Calculated properties

## reaction Ru(acac)2(CO)* → Ru(acac)2* + CO* on Ru(10-15), acac: acetylacetonate
optB88-vdW//rev-vdW-DF2 results
remark: this method puts whole depositions too far uphill
reaction energy (each species adsorbed separately): -0.32 eV